- AgCu2 (space group I4/mmm): r²SCAN net magnetic moment 0.0 μB/atom
- Nb3O9Sc (space group P2_1/m): HSE net magnetic moment 0.0 μB/atom
- BSeTa (space group R-3m): rev-vdW-DF2 net magnetic moment 0.0 μB/atom
- CaDy2Te4 (space group C2/m): r²SCAN (remark: 4f moments left out) net magnetic moment 0.0 μB/atom